crystal	space group	theory	electron effective mass m* [mₑ]
Na4Sn3F10	C2/c	r2SCAN	2.50
RbNaCaCl4	Imma	r²SCAN+rVV10	0.50